{"formula": "the reaction MoI4(g) + 3/2 Si2H6(g) → MoSi2(s) + SiI4(g) + 9/2 H2(g)", "xc": "ωB97M(2) with measured sublimation enthalpies and rev-vdW-DF2's formation energy of the solid", "remark": "the same calculation in ωB97M-V missed its lab check", "reaction enthalpy at 298 K [eV]": -4.32}
{"formula": "reaction 2/3 AlH3(N(CH3)3)(g) + 1/2 [NiCl2]2(g) → Ni(s) + 2/3 AlCl3(g) + 2/3 N(CH3)3(g) + H2(g)", "xc": "ωB97M-V with measured sublimation enthalpies", "remark": "this method missed its lab check", "reaction enthalpy at 298 K [eV]": -2.57}
{"formula": "the reaction TaF5(g) + 13/2 SiH3Cl(g) → TaSi2(s) + 5/4 SiF4(g) + 13/4 SiH2Cl2(g) + 13/2 H2(g)", "xc": "ωB97M(2) with measured sublimation enthalpies and rev-vdW-DF2's formation energy of the solid", "remark": "the same calculation in ωB97M-V missed its lab check", "reaction enthalpy at 298 K [eV]": -3.46}
{"formula": "reaction MoF5(g) + 5/4 CH3OH(g) → Mo(s) + 5/4 CO(g) + 5 HF(g)", "xc": "ωB97M-V with measured sublimation enthalpies", "remark": "this method missed its lab check", "reaction enthalpy at 298 K [eV]": 0.66}
{"formula": "the reaction Ir(CH2CHCH2)3(g) + 51/2 H2O2(g) → Ir(s) + 9 CO2(g) + 33 H2O(g)", "xc": "CCSD(T) with measured sublimation enthalpies", "reaction enthalpy at 298 K [eV]": -86.20}
{"formula": "reaction Ni(dmap)2(g) + 2 SiH3N(CH3)2(g) → NiSi2(s) + CH3N(CH3)CH2C(CH3)O(g) + CH3CHCH2(g) + 3 CH3NCH2(g) + 4 H2(g) + H2O(g)", "case": "dmap: 1-dimethylamino-2-propoxide", "xc": "ωB97M-V with measured sublimation enthalpies and rev-vdW-DF2's formation energy of the solid", "remark": "this method missed its lab check", "reaction enthalpy at 298 K [eV]": 2.61}
{"formula": "reaction 2 Ni(dmap)2(g) + SiH3CH3(g) → Ni2Si(s) + 4 CH3N(CH3)CH2C(CH3)O(g) + 3 H2(g) + CH4(g)", "case": "dmap: 1-dimethylamino-2-propoxide", "xc": "CCSD(T) with measured sublimation enthalpies and rev-vdW-DF2's formation energy of the solid", "reaction enthalpy at 298 K [eV]": 0.81}
{"formula": "reaction Ti(C6H6)2(g) + 9/2 [AlH(CH3)2]2(g) → Al3Ti(s) + 6 Al(CH3)3(g) + 2 C6H6(g) + 9/2 H2(g)", "xc": "ωB97M(2) with measured sublimation enthalpies and rev-vdW-DF2's formation energy of the solid", "remark": "the same calculation in ωB97M-V missed its lab check", "reaction enthalpy at 298 K [eV]": 1.28}